1. RuSi [Pnma]: r2SCAN elastic constant (C44) 114 GPa, elastic constant (C55) 105 GPa, elastic constant (C66) 132 GPa
2. rhombohedral SbAs [#160]: r2SCAN+rVV10 elastic constant (C11) 117 GPa, elastic constant (C12) 34.7 GPa, elastic constant (C13) 27.2 GPa, elastic constant (C33) 41.3 GPa, elastic constant (C44) 38.5 GPa, elastic constant (C14) -23.1 GPa
3. orthorhombic ordered Ba0.75Sr0.25 [#63]: r2SCAN elastic constant (C11) 13.3 GPa, elastic constant (C12) 7.8 GPa, elastic constant (C13) 6.8 GPa, elastic constant (C22) 19.4 GPa, elastic constant (C23) 0.3 GPa, elastic constant (C33) 19.9 GPa
4. Y6BiSb3Te2 [C2/m]: r2SCAN+rVV10 elastic constant (C44) 69.4 GPa, elastic constant (C55) 33.2 GPa, elastic constant (C66) 28.9 GPa, elastic constant (C15) 18.6 GPa, elastic constant (C25) -10.0 GPa, elastic constant (C35) -8.0 GPa
5. Ca2Ir2Ge [C2/c]: r2SCAN elastic constant (C11) 190 GPa, elastic constant (C12) 76.4 GPa, elastic constant (C13) 96.7 GPa, elastic constant (C22) 119 GPa, elastic constant (C23) 62.8 GPa, elastic constant (C33) 163 GPa
6. monoclinic SrAlB3O6F2 [#14]: r2SCAN elastic constant (C46) 29.7 GPa
7. YNbSi [P4/nmm]: r2SCAN elastic constant (C11) 154 GPa, elastic constant (C12) 124 GPa, elastic constant (C13) 55.4 GPa, elastic constant (C33) 186 GPa, elastic constant (C44) 71.6 GPa, elastic constant (C66) 105 GPa
8. monoclinic CuSnTe2 [#10]: r2SCAN+rVV10 elastic constant (C11) 89.6 GPa, elastic constant (C12) 35.0 GPa, elastic constant (C13) 25.1 GPa, elastic constant (C22) 70.8 GPa, elastic constant (C23) 29.6 GPa, elastic constant (C33) 52.6 GPa